| formula | symmetry | theory | remark | excess enthalpy over a mechanical mixture of P6/mmm LuYIr6B4 and P6/mmm LuYIr6C4 [meV per atom] |
|---|---|---|---|---|
| hexagonal Ir6YLuB3C | P-6m2 | SevenNet-l3i5 (machine-learned potential) | doubtful: the cell and its end members may not have kept one structure | 3.263 |